crystal	system	functional	remark	metastable (0/-1) defect level above the top of the valence band [eV]
monoclinic HfO₂	silicon-strontium pair (Si_Hf–Sr_Hf)	r2SCAN	the host may rearrange around Si_Hf–Sr_Hf(0)	0.77